With DFT-r2SCAN, we obtain for ordered Hg0.5Zn0.5F3 (space group P-1) a zinc electric field gradient (V_zz) of -7.81 ×10²¹ V/m², a η_Q(Zn) of 0.21, a magnitude of the Zn quadrupole coupling constant of 23.0 MHz and a highest-frequency Zn NQR line of 6.85 MHz. With DFT-r2SCAN, we obtain for Tl3ZrF7 (space group R3m) a thallium electric field gradient (V_zz) of 6.90 ×10²¹ V/m², a η_Q(Tl) of 0.18, a zirconium electric field gradient (V_zz) of -1.39 ×10²¹ V/m², a η_Q(Zr) of 0.00, a magnitude of the Zr quadrupole coupling constant of 5.90 MHz and a highest-frequency Zr NQR line of 1.77 MHz. Calculations on NaInOSe (space group Pmc21) with DFT-r2SCAN yield a sodium electric field gradient (V_zz) of -0.70 ×10²¹ V/m², a η_Q(Na) of 0.89, a magnitude of the Na quadrupole coupling constant of 1.75 MHz, a highest-frequency Na NQR line of 0.982 MHz, an indium electric field gradient (V_zz) of -7.79 ×10²¹ V/m² and a η_Q(In) of 0.14. Calculations on CsTl3Br4 (space group Cmmm) with r²SCAN+rVV10 yield a cesium electric field gradient (V_zz) of 1.99 ×10²¹ V/m², a η_Q(Cs) of 0.75, a magnitude of the Cs quadrupole coupling constant of 0.165 MHz and a highest-frequency Cs NQR line of 0.033 MHz. Calculations on Ba2Cu4GaGe3 (space group P-4m2) with DFT-r2SCAN yield a barium electric field gradient (V_zz) of 2.16 ×10²¹ V/m², a η_Q(Ba) of 0.62, a magnitude of the Ba quadrupole coupling constant of 12.3 MHz, a highest-frequency Ba NQR line of 6.53 MHz, a gallium electric field gradient (V_zz) of -5.89 ×10²¹ V/m² and a η_Q(Ga) of 0.00. Calculations on LaTh3As4 (space group Cmmm) with r²SCAN+rVV10 yield a lanthanum electric field gradient (V_zz) of -0.60 ×10²¹ V/m², a η_Q(La) of 0.43, a magnitude of the La quadrupole coupling constant of 2.98 MHz and a highest-frequency La NQR line of 0.626 MHz. With DFT-r2SCAN, we obtain for Cu3Co3Se8 (space group R-3m) a cobalt electric field gradient (V_zz) of -2.14 ×10²¹ V/m², a η_Q(Co) of 0.28, a magnitude of the Co quadrupole coupling constant of 21.7 MHz and a highest-frequency Co NQR line of 4.62 MHz. With r²SCAN+rVV10, we obtain for Tl2CdBr8 (space group C2/m) a thallium electric field gradient (V_zz) of -15.6 ×10²¹ V/m², a η_Q(Tl) of 0.87, a cadmium electric field gradient (V_zz) of 2.61 ×10²¹ V/m² and a η_Q(Cd) of 0.25. With r²SCAN+rVV10, we obtain for K6HBr5 (space group C2/m) a hydrogen electric field gradient (V_zz) of 0.00 ×10²¹ V/m². Calculations on EuCuScTe3 (space group Cmcm) with r²SCAN+rVV10 yield a europium electric field gradient (V_zz) of -4.61 ×10²¹ V/m², a η_Q(Eu) of 0.20, a magnitude of the Eu quadrupole coupling constant of 101 MHz, a highest-frequency Eu NQR line of 29.9 MHz, a copper electric field gradient (V_zz) of 0.55 ×10²¹ V/m² and a η_Q(Cu) of 0.22. With DFT-r2SCAN, we obtain for LaFe2Ni3 (space group P6/mmm) a nickel electric field gradient (V_zz) of -2.22 ×10²¹ V/m², a η_Q(Ni) of 0.84, a magnitude of the Ni quadrupole coupling constant of 8.69 MHz and a highest-frequency Ni NQR line of 4.83 MHz. With DFT-r2SCAN, we obtain for Sr2RhPd3As4 (space group P-4m2) a strontium electric field gradient (V_zz) of 0.32 ×10²¹ V/m², a η_Q(Sr) of 0.82, a magnitude of the Sr quadrupole coupling constant of 2.37 MHz, a highest-frequency Sr NQR line of 0.373 MHz, a rhodium electric field gradient (V_zz) of 0.14 ×10²¹ V/m² and a η_Q(Rh) of 0.00. Calculations on Ti2Ta3W2 (space group C2/m) with DFT-r2SCAN yield a titanium electric field gradient (V_zz) of -0.76 ×10²¹ V/m², a η_Q(Ti) of 0.77, a magnitude of the Ti quadrupole coupling constant of 4.55 MHz, a highest-frequency Ti NQR line of 0.912 MHz, a tungsten electric field gradient (V_zz) of 10.5 ×10²¹ V/m² and a η_Q(W) of 0.34. With DFT-r2SCAN, we obtain for Ba7Ru4O15Br2 (space group R-3m) a bromine electric field gradient (V_zz) of 0.01 ×10²¹ V/m². Calculations on Tl3AcSc2Se6 (space group C2/m) with r²SCAN+rVV10 yield a scandium electric field gradient (V_zz) of 0.41 ×10²¹ V/m², a η_Q(Sc) of 0.08, a magnitude of the Sc quadrupole coupling constant of 2.21 MHz, a highest-frequency Sc NQR line of 0.472 MHz, an actinium electric field gradient (V_zz) of 14.9 ×10²¹ V/m² and a η_Q(Ac) of 0.40. With DFT-r2SCAN, we obtain for MgPd4Sn (space group C2/m) a magnesium electric field gradient (V_zz) of 0.77 ×10²¹ V/m², a η_Q(Mg) of 0.75, a magnitude of the Mg quadrupole coupling constant of 3.73 MHz, a highest-frequency Mg NQR line of 1.03 MHz, a tin electric field gradient (V_zz) of -1.54 ×10²¹ V/m² and a η_Q(Sn) of 0.97. Calculations on Ta5Sb (space group Cmmm) with DFT-r2SCAN yield an antimony electric field gradient (V_zz) of -5.11 ×10²¹ V/m², a η_Q(Sb) of 0.29, a magnitude of the Sb quadrupole coupling constant of 67.1 MHz and a highest-frequency Sb NQR line of 19.8 MHz. With DFT-r2SCAN, we obtain for La2Ni4In3 (space group Cmce) a lanthanum electric field gradient (V_zz) of -8.62 ×10²¹ V/m², a η_Q(La) of 0.54, a magnitude of the La quadrupole coupling constant of 42.9 MHz and a highest-frequency La NQR line of 8.93 MHz. With DFT-r2SCAN, we obtain for G-phase Sc6Ni16Ge7 a scandium electric field gradient (V_zz) of 2.05 ×10²¹ V/m², a η_Q(Sc) of 0.00, a magnitude of the Sc quadrupole coupling constant of 10.9 MHz and a highest-frequency Sc NQR line of 2.33 MHz. With r²SCAN+rVV10, we obtain for FrLiTe (space group P4/nmm) a francium electric field gradient (V_zz) of 0.115 ×10²¹ V/m², a η_Q(Fr) of 0.00, a lithium electric field gradient (V_zz) of 0.069 ×10²¹ V/m², a η_Q(Li) of 0.00, a magnitude of the Li quadrupole coupling constant of 0.067 MHz and a highest-frequency Li NQR line of 0.034 MHz. With r²SCAN+rVV10, we obtain for C12H12N2O4S2 (space group C2/c) a nitrogen electric field gradient (V_zz) of -6.42 ×10²¹ V/m², a η_Q(N) of 0.57, a magnitude of the N quadrupole coupling constant of 3.17 MHz, a highest-frequency N NQR line of 2.83 MHz, a sulfur electric field gradient (V_zz) of -20.9 ×10²¹ V/m² and a η_Q(S) of 0.72. With DFT-r2SCAN, we obtain for Hf3C2O (space group C2/m) an oxygen electric field gradient (V_zz) of 0.84 ×10²¹ V/m², a η_Q(O) of 1, a magnitude of the O quadrupole coupling constant of 0.517 MHz and a highest-frequency O NQR line of 0.137 MHz. Calculations on Y2Ni2Ga (space group Cmmm) with DFT-r2SCAN yield an yttrium electric field gradient (V_zz) of -2.41 ×10²¹ V/m², a η_Q(Y) of 0.43, a nickel electric field gradient (V_zz) of 5.30 ×10²¹ V/m², a η_Q(Ni) of 0.79, a magnitude of the Ni quadrupole coupling constant of 20.8 MHz and a highest-frequency Ni NQR line of 11.4 MHz. With DFT-r2SCAN, we obtain for CoPt2S4 (space group Imma) a cobalt electric field gradient (V_zz) of -2.95 ×10²¹ V/m², a η_Q(Co) of 0.50, a magnitude of the Co quadrupole coupling constant of 29.9 MHz and a highest-frequency Co NQR line of 6.25 MHz.